DFT results

Crystal, System, Method, Remark, "Log10 of the equilibrium fractional coverage by the intact molecule, ignoring reactions (250 °C)"
α-cristobalite SiO2(101) with 4.9 NH2 per nm², "HfCl4 adsorbed, 1.63 nm² cell, gas at 10 Pa", transition-state theory on rev-vdW-DF2//r²SCAN+rVV10, "not checked against measurements; the slab has a lower form; the surface is metastable, as it has a lower form", -0.9
pristine W(110), "ZrCl4 adsorbed on a full inhibitor layer of butanethiol (bound by BuSH → C4H9* + S* + ½ H2; 2.7 per nm²), A = 1.48 nm², P = 10 Pa", transition-state theory on rev-vdW-DF2//r²SCAN+rVV10, not checked against measurements; with estimated vibrations, -6.3
pristine Ru(0001), "bis(cyclopentadienyl)dihydridomolybdenum adsorbed, A = 1.01 nm², P = 10 Pa", transition-state theory on rev-vdW-DF2//r²SCAN+rVV10, this method missed its lab check on desorption; crowded by its periodic images; the adsorbed molecule has a nearly broken bond, 0.0
a-Si3N4 surface bearing 4.3 NH2 groups and 4.3 NH groups per nm², "AlCl3 adsorbed, A = 1.16 nm², P = 10 Pa", transition-state theory on ωB97M-V//r²SCAN+rVV10, not checked against measurements; one patch of a glass that a learned potential made; the slab has a lower form, 0.0